DFT results

orthorhombic KNa2AlP2 (Ibam); r²SCAN+rVV10 shifted to the HSE06 gap; refractive index at 589 nm (along a) 2.64; refractive index at 589 nm (along b) 2.89; refractive index at 589 nm (along c) 2.90
orthorhombic La3NS3 (Pnma); r²SCAN shifted to the HSE06 gap; refractive index at 589 nm (along a) 2.70; refractive index at 589 nm (along b) 2.68; refractive index at 589 nm (along c) 2.68
hexagonal Na6CaO4 (P63mc); r²SCAN shifted to the HSE06 gap; refractive index at 589 nm (across c) 1.71; refractive index at 589 nm (along c) 1.70
trigonal K4MnMo4O15 (P-3); r²SCAN+U shifted to the HSE06 gap; refractive index at 589 nm (across c) 1.98; refractive index at 589 nm (along c) 1.92